| compound | case | method | remark | log10 of the reactive sticking probability at 300 °C |
|---|---|---|---|---|
| surface reaction Ru(acac)3(ads) → Ru(acac)2(ads) + acac(ads) on Ru(10-15) at an initial B coverage of 10.6 nm⁻² | 1.69 nm² cell, acac: acetylacetonate | harmonic transition-state theory on rev-vdW-DF2 | this method missed its lab check on clean surfaces' barriers; the surface itself rearranges; the search may have missed a lower arrangement of the layer; DFT didn't follow the whole path; may be too fast, as any rise to the separated fragments isn't counted | 0.0 |